{"formula": "wurtzite CoO(0001) with 5.7 bridging OH per nm² (a model of cobalt's native oxide)", "case": "reaction MoCl5 → MoCl4* + Cl* at a full inhibitor layer of acetic acid (bound by AcOH + OH* → C2H3O2* + H2O; 5.7 per nm²), less one molecule per cell,, 1.40 nm² cell", "xc": "HSE06-D3(BJ)//r2SCAN+rVV10", "remark": "not checked against measurements; in the adsorbed product the ligand only bridges to the surface; other bonds change too", "reaction energy to the adsorbed products, relative to the separated reactants [eV]": -3.18}
{"formula": "bare C54-TiSi2(001)", "case": "reaction MoCl5 → MoCl4* + Cl* at a full inhibitor layer of aniline (bound by aniline → C6H6N* + H*; 4.5 per nm²), less one molecule per cell,, 1.57 nm² cell", "xc": "r2SCAN+rVV10", "remark": "not checked against measurements; the inhibitors move aside, over an unknown barrier; the slab has a lower form", "reaction energy to the adsorbed products, relative to the separated reactants [eV]": -2.57}
{"formula": "reaction TaNI* + H* → TaN* + HI* on N-terminated ε-TaN(10-11)", "xc": "rev-vdW-DF2", "remark": "this method puts whole depositions too far uphill", "reaction energy for separately adsorbed reactants and products [eV]": 2.44}
{"formula": "bare Cu(111) slab", "case": "reaction C4H9S* + NH3 → BuSH + NH2* at a full inhibitor layer of butanethiol (bound by BuSH → C4H9S* + ½ H2; 6.1 per nm²), simulation cell cross-section 1.48 nm²", "xc": "r2SCAN+rVV10", "remark": "this method missed its lab check on layers' densities and losses", "reaction energy to the adsorbed products, relative to the separated reactants [eV]": 1.55, "ΔE, separated reactants → separated products [eV]": 2.44, "reaction energy for desorption of the gaseous product [eV]": 0.89}
{"formula": "H-elimination step cyclo[C(CH2CH3)CH2CH2CH2CH2]* → cyclo[C(CH2CH3)CH2CH2CH2CH]* + H* on an Rh(211) slab", "xc": "RPBE//rev-vdW-DF2", "remark": "not checked against measurements", "reaction energy for separately adsorbed reactants and products [eV]": -0.65}
{"formula": "a-SiO2 with an OH site density of 4.1 sites/nm²", "case": "reaction O-H* + HfCl4 → O-HfCl3* + HCl at a full inhibitor layer of bis(dimethylamino)dimethylsilane (bound by SiMe2(NMe2)2 + H* → SiC4H12N* + C2H7N; 2.1 per nm²), less one molecule per cell,, simulation cell cross-section 1.45 nm²", "xc": "ωB97M-V//r2SCAN+rVV10", "remark": "not checked against measurements; one patch of a glass that a learned potential made; the reference layer relaxed to a lower form; the slab has a lower form", "ΔE, separated reactants → separated products [eV]": -0.74}
{"formula": "molybdenum (110) surface with an ordered (2×1) oxygen adlayer in three-fold hollows at half-monolayer coverage", "case": "reaction Ru(dmbd)(CO)3 → Ru(dmbd)(CO)2* + CO* (Ru(dmbd)(CO)3 = tricarbonyl(2,3-dimethylbutadiene)ruthenium), simulation cell cross-section 1.12 nm²", "xc": "r2SCAN+rVV10", "remark": "not checked against measurements; the product is barely a minimum", "reaction energy to the adsorbed products, relative to the separated reactants [eV]": -2.13}
{"formula": "β-Si3N4(0001) with 6.0 OH and 6.0 NH per nm²", "case": "reaction O-H* + HfCp(NMe2)3 → O-Hf(NMe2)3* + CpH (HfCp(NMe2)3 = (cyclopentadienyl)tris(dimethylamido)hafnium), 1.50 nm² cell", "xc": "HSE06-D3(BJ)//r2SCAN+rVV10", "remark": "not checked against measurements; the gaseous product is hardly bound there; the slab has a lower form", "reaction energy to the adsorbed products, relative to the separated reactants [eV]": -0.18}
{"formula": "dissociation step H2* → 2H* on the Si-terminated t-MoSi2(112) surface", "xc": "optB88-vdW//rev-vdW-DF2", "remark": "not checked against measurements", "reaction energy for separately adsorbed reactants and products [eV]": -1.00}
{"formula": "H-terminated Si(001)-(2×1) under +3.0% in-plane strain", "case": "reaction H(g) + H* → H2(g) (abstraction by a radical) at a surface Si atom, periodic surface cell, 2.51 nm²", "xc": "RPBE//r2SCAN+rVV10", "remark": "not checked against measurements", "energy of reaction between isolated reactants and isolated products [eV]": -1.24, "energy of reaction from isolated reactants to adsorbed products, before any product desorbs [eV]": -1.24, "energy cost of desorbing the gaseous product from the surface [eV]": 0.00}
{"formula": "AlHCl* dissociation to AlH* + Cl* on the IrAl(110) surface exposing both Al and Ir", "xc": "optB88-vdW//rev-vdW-DF2", "remark": "this method puts whole depositions too far uphill; a bond is so stretched that an adsorbate may be little more than its pieces", "reaction energy for separately adsorbed reactants and products [eV]": 0.97}
{"formula": "bare TiN(100) slab", "case": "reaction EtOH → OEt* + H* (by O-H scission, with the H going to the surface's N; EtOH = ethanol), simulation cell cross-section 1.16 nm²", "xc": "optB88-vdW//r2SCAN+rVV10", "remark": "not checked against measurements", "reaction energy to the adsorbed products, relative to the separated reactants [eV]": -0.77}
{"formula": "(110) surface of tungsten carrying 3.5 Cl per nm² on the terrace", "case": "etch step *WCl4 + *Cl → WCl5(g) (the W is an adatom, and takes Cl from the terrace), 1.13 nm^2 surface supercell", "xc": "rev-vdW-DF2//r2SCAN+rVV10", "remark": "not checked against measurements", "ΔE_rxn before desorption of the products [eV]": 0.82, "reaction energy to the adsorbed product in its lowest form found [eV]": 0.66}
{"formula": "formation of SiIN(C(CH3)(NCH3))(CH3)* and I* from SiI2N(C(CH3)(NCH3))(CH3)* on the Si-terminated (011) facet of RhSi in the MnP structure (indexed with b < a < c)", "xc": "r2SCAN+rVV10//rev-vdW-DF2", "remark": "not checked against measurements", "reaction energy for separately adsorbed reactants and products [eV]": -0.70}
{"formula": "reaction cyclo[C(CH(CH3)2)CHCH2C(CH3)CHCH]* → cymene* + H* on Ru(0001)", "case": "cymene: p-cymene", "xc": "rev-vdW-DF2", "remark": "not checked against measurements", "reaction energy for separately adsorbed reactants and products [eV]": -0.70}
{"formula": "the reaction RhF2* → RhF* + F* on Al/Rh-terminated RhAl(110)", "xc": "r2SCAN+rVV10//rev-vdW-DF2", "remark": "this method puts whole depositions too far uphill", "reaction energy for separately adsorbed reactants and products [eV]": 0.25}
{"formula": "CH2CCHC* dissociation to CH2CCC* + H* on the CoSi(100) surface exposing both Co and Si", "xc": "RPBE//rev-vdW-DF2", "remark": "not checked against measurements", "reaction energy for separately adsorbed reactants and products [eV]": 0.78}
{"formula": "SiClI* dissociation to SiCl* + I* on the NiSi(111) surface exposing both Ni and Si", "xc": "optB88-vdW//rev-vdW-DF2", "remark": "not checked against measurements; the surface itself rearranges; a bond is so stretched that an adsorbate may be little more than its pieces", "reaction energy for separately adsorbed reactants and products [eV]": -0.78}
{"formula": "elementary step SiH3I* → SiH2I* + H* on the Ni-terminated (100) surface of δ-Ni2Si (axes b < a < c)", "xc": "rev-vdW-DF2", "remark": "not checked against measurements; a pose with a barely broken bond is lower", "reaction energy for separately adsorbed reactants and products [eV]": -0.29}
{"formula": "the reaction CCHCHC* + O* → CCHCC* + OH* on Co(0001)", "xc": "optB88-vdW//rev-vdW-DF2", "remark": "not checked against measurements", "reaction energy for separately adsorbed reactants and products [eV]": 0.74}
{"formula": "hfac ligand loss from Ir(hfac)(CO)* to give Ir(CO)* and hfac* on Ir(111)", "case": "hfac: hexafluoroacetylacetonate", "xc": "RPBE//rev-vdW-DF2", "remark": "this method puts whole depositions too far uphill", "reaction energy for separately adsorbed reactants and products [eV]": 0.34}
{"formula": "CHCHN* dissociation to CCHN* + H* on the NiAl(110) surface exposing both Al and Ni", "xc": "rev-vdW-DF2", "remark": "not checked against measurements", "reaction energy for separately adsorbed reactants and products [eV]": 0.50}
{"formula": "a-Ta2O5 with an OH site density of 4.7 sites/nm²", "case": "reaction [C4H9S]* + HfCl4 → Cl* + [C4H9S]HfCl3 at a full inhibitor layer of butanethiol (bound by BuSH + OH* → C4H9S* + H2O; 3.1 per nm²), simulation cell cross-section 1.27 nm²", "xc": "r2SCAN+rVV10", "remark": "not checked against measurements; in the adsorbed product the ligand only bridges to the surface; one patch of a glass that a learned potential made; the slab has a lower form", "reaction energy to the adsorbed products, relative to the separated reactants [eV]": -0.93}
{"formula": "the reaction TiHCpCl2* → TiCpCl2* + H* on Al-terminated Al3Ti(110)", "xc": "rev-vdW-DF2", "remark": "this method puts whole depositions too far uphill", "reaction energy for separately adsorbed reactants and products [eV]": 0.12}